Formula & Symmetry & Case & Method & Remark & ΔE_sub [eV] \\
\hline
In2Ga2PAs3 & Pm & Sn substituting for As (site 6 of 6), 1 in 12 & HSE06 & doubtful: it includes the strain energy of another functional's geometry & 1.8 \\
ordered InP0.5As0.5 & R3m & silicon incorporated on the phosphorus sublattice (SiP) (site 1 of 4), 1 of 12 replaced & PBEsol & doubtful: it relaxed to a cell whose proportions differ from the given one's by over 8% & 1.5 \\
Ga7AlAs8 & Cmm2 & Ge substituting for As (site 1 of 4), 1 in 16 & r2SCAN+rVV10 & doubtful & 1.3 \\
EuP2Ru2 & I4/mmm & copper incorporated on the ruthenium sublattice (CuRu), 1 of 10 replaced & MACE-MPA-0 (machine-learned potential) & - & 1.3 \\
C2N3V2W3 & P3m1 & molybdenum incorporated on the tungsten sublattice (Mo(W)) (site 3 of 3), 1 of 12 replaced & PBEsol & - & -0.2 \\
Ag4BiSn & F-43m & indium incorporated on the bismuth sublattice (InBi), 1 of 4 replaced & r2SCAN & - & -0.2 \\
Ag5In & R32 & gallium incorporated on the indium sublattice (GaIn), 1 of 4 replaced & HSE06 & - & 0.3 \\
Si7CGe6 & R3 & Ga substituting for Si (site 3 of 3), 1 in 14 & LDA & - & 0.5 \\
Au8BaCu4 & C2/m & indium incorporated on the gold sublattice (InAu) (14-fold site), 1 of 16 replaced & HSE06 & - & -0.2 \\
orthorhombic CuGeO3 & Pmma & Ni substituting for Cu, 1 in 6 & rVV10 & not the ground state & -0.1 \\
Ge2Rh4Y & P42/mnm & copper incorporated on the rhodium sublattice (CuRh), 1 of 16 replaced & HSE06 & doubtful: it includes the strain energy of another functional's geometry & 0.7 \\
BaBi2F12 & P-1 & chlorine incorporated on the fluorine sublattice (ClF) (site 4 of 6), 1 of 24 replaced & r2SCAN+D3(BJ) & - & 1.7 \\
GeHf2 & I4/mcm & bismuth incorporated on the hafnium sublattice (BiHf), 1 of 16 replaced & MS0 & doubtful: it includes the strain energy of another functional's geometry & 2.3 \\
C15 ZrCr2 & Fd-3m & Y substituting for Zr, 1 in 8 & r2SCAN+rVV10 & doubtful: it includes the strain energy of another functional's geometry & 1.7 \\
A15 SnTa3 & - & copper incorporated on the tantalum sublattice (CuTa), 1 of 24 replaced & PBEsol & - & 0.7 \\
trirutile Bi2MgO6 & - & phosphorus incorporated on the bismuth sublattice (PBi), 1 of 8 replaced & PET-OMat-S (machine-learned potential) & - & -2.3 \\
Cu2ZnSiSe4 & Pmn21 & Cd substituting for Zn, 1 in 4 & BEEF-vdW & doubtful: it includes the strain energy of another functional's geometry & 0.2 \\
Ca5Ga2Mg & Fmmm & cadmium incorporated on the calcium sublattice (CdCa) (14-fold site), 1 of 20 replaced & PBEsol & - & 0.0 \\
ordered Cd0.375Zn0.625Te & Pmm2 & bismuth incorporated on the tellurium sublattice (BiTe) (site 5 of 6), 1 of 16 replaced & PBEsol+D3(BJ) & doubtful: it includes the strain energy of another functional's geometry & 1.7 \\
Mg2N4SiTi & Pmn21 & phosphorus incorporated on the nitrogen sublattice (PN) (site 1 of 3), 1 of 16 replaced & HSE06 & - & 3.3 \\
MgWPt2 & P4/mmm & Pb substituting for Mg, 1 in 8 & r2SCAN & doubtful & 2.0 \\
AlB2-type TaB2 & P6/mmm & Au substituting for Ta, 1 in 24 & optB88-vdW & doubtful: it includes the strain energy of another functional's geometry & 5.1 \\
La2TaNbO8 & P2 & Zr substituting for La (site 1 of 2), 1 in 4 & PBEsol & - & 2.1 \\
β-arsenic tritelluride & R-3m & iridium incorporated on the tellurium sublattice (IrTe) (6-fold site), 1 of 21 replaced & rev-vdW-DF2 & doubtful & 1.0 \\